## AlScGe2O7 (C2)
r2SCAN results
orientationally averaged effective hole mass (harmonic average): 3.432 m0